DFT results

V_O + N near the interface of a-Hf0.5Zr0.5O2 on a-SiO2, distance from interface 1 into the amorphous Hf0.5Zr0.5O2: 1.2 Å by TASK (remark: one site in one model; a metastable level in HSE06; the defect moves or rebonds away from this site; includes a wider rearrangement of the stack; the same calculation in HSE06 missed its lab check) → +1/0 trap level above the valence band edge of amorphous Hf0.5Zr0.5O2 1.28 eV